CrMoAs2(010) surface in Pmc21, no. 26, 6.2-Å-thick slab by PBEsol+DMFT => largest lasting moment of a d shell in the paramagnet 0.446 μB, largest instantaneous moment of a d shell 2.044 μB, mass enhancement of the quasiparticles 1.349
beta-MoGe2 in I4/mmm, no. 139 by PBEsol+DMFT => largest lasting moment of a d shell in the paramagnet 0.050 μB, largest instantaneous moment of a d shell 1.713 μB